DFT results

## monoclinic HfO2, Pd incorporated on the Hf sublattice (Pd(Hf)), net spin moment: 0 μB for charge 0, 1 μB for charge -1
HSE06 hybrid DFT results
generalized coordinate change ΔQ, charge states 0/-1: 2.19 amu^½ Å
maximum ionic displacement between the 0 and -1 charge states: 0.23 angstrom